Computed values

Task: estimate the r2SCAN+rVV10 result for rhombohedral Co2AgCu in No. 160.
Answer: electronic DOS in a window of about ±0.2 eV centered on the Fermi energy 0.527 states/eV per atom, average electron speed at the Fermi level 5.298 10⁵ m/s, spin polarization around the Fermi energy -49.03 % and max. atomic spin moment m_s 1.970 μB

Task: estimate the DFT (PBEsol) result for a (10-10)-oriented surface of trigonal Fe2Co3Ge in No. 164 (3.4 Å film).
Answer: electronic DOS in a window of about ±0.2 eV centered on the Fermi energy 0.974 states/eV per atom and spin polarization around the Fermi energy -59.60 %

Q: What does optB88-vdW give for tetragonal Ir3Rh5 in No. 123?
A: The electronic DOS in a window of about ±0.2 eV centered on the Fermi energy is 1.123 states/eV per atom.

Q: What does TM give for a (110)-oriented surface of monoclinic CaAgGa4 in No. 12 (15.3 Å film)?
A: The electronic DOS in a window of about ±0.2 eV centered on the Fermi energy is 0.373 states/eV per atom.

Q: What does HSE06 hybrid DFT give for a (11-20)-oriented surface of hexagonal Mg4Pd2GaAl in No. 187 (10.9 Å film)?
A: The electronic DOS in a window of about ±0.2 eV centered on the Fermi energy is 0.419 states/eV per atom.

Task: estimate the DFT (PBEsol) result for a thin film exposing the (0001) face of Au3Sb2 (about 8 Å thick, with Cu for the outermost Au) (remark: doubtful).
Answer: electronic DOS in a window of about ±0.2 eV centered on the Fermi energy 0.447 states/eV per atom

Q: What does r2SCAN meta-GGA give for a (11-20)-oriented surface of trigonal Hf2S in No. 164 (5.1 Å film)?
A: The electronic DOS in a window of about ±0.2 eV centered on the Fermi energy is 0.937 states/eV per atom.

Q: What does r2SCAN meta-GGA give for Nb2Co2In in P4/mbm?
A: The electronic DOS in a window of about ±0.2 eV centered on the Fermi energy is 0.704 states/eV per atom.